DD-RSH-CAM gives As_Ga in Ga3AlP4 in P-43m (an ordered alloy) a r_min(As–P), charge state q = +2 of 2.34 angstrom, a displacement of As from the lattice site in charge state +2 of 0.01 angstrom, a r_min(As–P), charge state q = +1 of 2.41 angstrom, a displacement of As from the lattice site in charge state +1 of 0.00 angstrom, a r_min(As–P), charge state q = 0 of 2.47 angstrom and a displacement of As from the lattice site in charge state 0 of 0.01 angstrom.